Computed values

- CoTaNbO6 (Cm): MACE-MPA-0 (machine-learned potential) mean atomic volume 12.8 A^3/atom
- MoTiSe2Te2 (P3m1), neutral Te-on-Ti antisite, 24-atom cell: r2SCAN+rVV10 DOS near E_F (about ±0.4 eV) 0.287 states/eV per atom
- α-cristobalite GeO2 (P41212), (001) surface, 11.0 Å film: HSE03 ionization potential 9.16 eV
- MgCdTe2 (R3m), (11-20) surface, 6.9 Å film: CHGNet 0.3.0 (machine-learned potential) E_surf 0.15 J/m^2